DFT results

Q: What does rev-vdW-DF2//r²SCAN+rVV10 give for a neutral N atom on Ge's site in chlorine-passivated germanium (110) surface (1.36 nm² simulation cell) (remark: r2SCAN+rVV10 missed its lab check; includes the strain of a crowded layer)?
A: The segregation energy, 6th atomic layer → 2nd atomic layer (negative = favourable) is -0.68 eV, the segregation energy from the 6th to the 3rd atomic layer, negative if favorable is -0.21 eV, the layer-6-to-layer-4 segregation energy, negative values favour segregation is -0.11 eV and the segregation energy from layer 6 to the outermost layer, with the receiving site's Cl lost to the gas phase as ½ Cl$_{2}$ (negative values favour segregation) is -0.64 eV.

Q: What does HSE06-D3(BJ)//r²SCAN+rVV10 give for a neutral P atom on N's site in clean Al-adatom-reconstructed AlN(0001)-2×2 (computational cell spanning 1.00 nm^2) (remark: r2SCAN+rVV10 missed its lab check)?
A: The segregation energy from the sixth atomic layer to the second atomic layer (negative if favourable) is -2.00 eV.